Compound & Case & Method & Remark & Result \\
\hline
amorphous SiO2 surface carrying 4.1 × 10¹⁴ OH/cm² & band of the C-C stretch of CH3 bonded to C (mixed with the C-C stretch of CH2 bonded to C and Si; one mode per cell) at the reacting site before the step O-H* + O-Si(nPr)Cl2* → (O)2Si(nPr)Cl* + HCl (earlier: Si(nPr)Cl3 binds at O-H and loses Cl as HCl), in-plane cell area of 1.5 nm² & r2SCAN+rVV10 & one small patch, and a learned potential made the glass & average length of the stretching bonds 1.523 Å; Cartesian spring constant between the bonded atoms along the internuclear axis 18.3 eV/Å²; band composition (share of the assigned motion) 67 % \\
amorphous InGaZnO4 with 6.9 OH per nm² & band of the O-H stretch of OH bonded to Ga (one mode per cell) at the reacting site before the step O-AlCl2* + H2O → O-AlCl(OH)* + HCl (earlier: AlCl3 monomer binds at O-H and loses Cl as HCl), 1.2 nm² cell & rev-vdW-DF2 & one small patch, and a learned potential made the glass & average length of the stretching bonds 0.973 Å \\
bare Ru(0001) & band of the Si-C stretch of CH3 bonded to Si (one mode per cell) at the reacting site before the step Cl* + SiMe3* → SiMe3Cl (earlier: SiMe3Cl dissociates at its bond to Cl), 1.0 nm² cell & rev-vdW-DF2 & - & average length of the stretching bonds 1.900 Å \\
Si(001)-2×1 with adsorbed H on all spectator sites & band of the antisymmetric Si-H stretch of SiH3 bonded to Si (mixed with the antisymmetric Si-H stretch of SiH3 bonded to C; one mode per cell) at the reacting site after the step Si2H6(g) → SiH3* + SiH3* (at the two atoms of one dimer (bare Si and bare C)), in-plane cell area of 2.4 nm² & rev-vdW-DF2 & the product may have lower forms & average length of the stretching bonds 1.496 Å \\
bare monoclinic HfO2(-111) & band of the antisymmetric Si-C stretch of CH3 bonded to Si (mixed with the rock of CH3 bonded to Si; skeletal bend at Si bonded to two C, N and O; one mode per cell) at the reacting site after the step SiMe2(NMe2)2 → SiMe2(NMe2)* + NMe2*, 1.3 nm² cell & r2SCAN+rVV10 & the product may have lower forms & average length of the stretching bonds 1.851 Å; Cartesian spring constant between the bonded atoms along the internuclear axis 15.7 eV/Å²; band composition (share of the assigned motion) 57 % \\
β-Si3N4(0001) with 6.0 NH2 and 6.0 NH per nm² & band of the symmetric C-H stretch of CH3 bonded to C (6 modes per cell) at the reacting site after the step N-H* + Mo(NtBu)2(NMe2)2 → N-Mo(NtBu)2(NMe2)* + HNMe2, 1.5 nm² cell & rev-vdW-DF2 & the product may have lower forms & average length of the stretching bonds 1.102 Å \\